DFT results

r2SCAN meta-GGA gives Er1 Mo3 (Pmc2$_1$) (remark: 4f moments left out) a total magnetic moment per atom of 0.0 μB per atom. r2SCAN meta-GGA gives SmCr2Si2 (I4/mmm) a cell volume per atom of 18 Å3/atom. r2SCAN+U gives a (100)-oriented surface of F4 Mo2 O1 (Cc) (remark: may be polar) a specific surface energy of 1.1 J/m^2. r2SCAN meta-GGA gives Al1 Ca3 Sb4 Sc1 (R3c) (no spin) a calculated density of 4.25 g cm⁻³ and a crystal binding energy relative to isolated atoms of 3.66 eV/atom. r2SCAN meta-GGA predicts that B5 Be4 H24 Li1 (P$\bar{4}$) has a total magnetic moment per atom of 0.0 μB per atom. r2SCAN+U gives O3 Ti2 (C2/m) a total magnetic moment per atom of 0.0 μB per atom. r2SCAN+DMFT at 600 K with a fixed double counting, paramagnetic predicts that ZrRh4In3 (I4/mmm) has an E$_g$ (DMFT, paramagnetic) of 0.0 eV, an effective mass enhancement from dynamical mean-field theory of 1.09, a largest equal-time local moment along one axis in DMFT of 1.16 μ_B and a largest long-lived local moment along one axis in paramagnetic DMFT of 0.03 μ_B. r2SCAN+U predicts that Mg1 Mn2 Mo1 O6 (R$\bar{3}$m) has a calculated density of 4.93 g cm⁻³ and an energy relative to competing phases of 124 meV atom⁻¹. r2SCAN+U predicts that Co2 Fe1 O6 Sb1 (R3) has a compression modulus of 180 GPa. r2SCAN+rVV10 predicts that Ag1 Ge1 Si1 Te4 (P2/c) (no spin) has a calculated band gap E$_g$ of 0.2 eV. r2SCAN meta-GGA gives Al1 F1 O2 Sr1 (P$\bar{4}$2$_1$m) a cell volume per atom of 15 Å3/atom. r2SCAN meta-GGA predicts that a (010)-oriented surface of B2 Co2 Mn1 (Cmmm) has a specific surface energy of 2.0 J/m^2. r2SCAN meta-GGA gives In1 S1 (Pnnm) a calculated density of 4.91 g cm⁻³, an energy relative to competing phases of -37 meV atom⁻¹ and a crystal binding energy relative to isolated atoms of 3.38 eV/atom. In experiments on In1 S1 (Pnnm), the density is 5.2 g/cm³ (orthorhombic, 298 K). r2SCAN meta-GGA predicts that N5 Sc4 Y1 (C2/m) has a calculated density of 4.67 g cm⁻³, an energy relative to competing phases of 42 meV atom⁻¹ and a crystal binding energy relative to isolated atoms of 6.51 eV/atom. r2SCAN+U predicts that Ag1 Cr1 Cu1 Fe1 O4 (P2/m) has a calculated density of 6.10 g cm⁻³ and an energy relative to competing phases of 46 meV atom⁻¹. r2SCAN meta-GGA predicts that a (100)-oriented surface of B1 Fe2 Pd6 (Fm$\bar{3}$m) has a specific surface energy of 1.7 J/m^2. r2SCAN+rVV10 gives Sc2 Si1 Te5 (P2/m) a cell volume per atom of 30 Å3/atom. HSE06 hybrid DFT gives Ag1 Bi1 K14 O20 P4 (P1) a calculated direct band gap of 3.16 eV and a calculated band-gap energy (incl. SOC) of 3.16 eV. HSE06 hybrid DFT gives HgMnS2 (C2/m) a calculated band gap E$_g$ of 1.5 eV. r2SCAN+rVV10 predicts that Ge1 Se3 (C2/m) has a calculated direct band gap of 0.14 eV. r2SCAN meta-GGA gives SrCa4Si2 (Pbam) a total magnetic moment per atom of 0.0 μB per atom. r2SCAN+rVV10 predicts that Ti2MoAs5 (Cm) has a cell volume per atom of 17 Å3/atom. r2SCAN+U gives F2 O4 Ru2 V1 (Pc) a ΔE$_f$ of -1.9 eV/atom. r2SCAN meta-GGA predicts that Fe2 Ir1 Pt2 (I4/mmm) has a total magnetic moment per atom of 0.0 μB per atom.